a-InGaZnO4 cooled at a rate of 270 × 10¹² K/s, Zn atom (bonded to 5 O at 1.94 to 2.46 Å), non-defective cell, melt-quench realization 2 by HSE06 on r2SCAN geometries (remark: such values missed their lab check; a learned potential made the glass) => C_Q (e²qQ/h) of ⁶⁷Zn -22.8 MHz